[transition-state theory on HSE06-D3(BJ)//r²SCAN+rVV10] a-HfO2 slab with 6.7 surface OH per nm², HfCl4 adsorbed on a full inhibitor layer of hexafluoroacetylacetone (enol) (bound by Hhfac + OH* → C5HO2F6* + H2O; 2.5 per nm²), less one molecule per cell,, 1.19 nm² cell, gas at 10 Pa (remark: not checked against measurements; one patch of a glass that a learned potential made; the reference layer relaxed to a lower form; with estimated vibrations): log10 θ_eq of the intact molecule at 250 °C, neglecting reactions = 0.0